r²SCAN predicts that La2Ir7 (R-3m) has a resistivity × MFP, worst axis of 22.0 ×10⁻¹⁶ Ω m².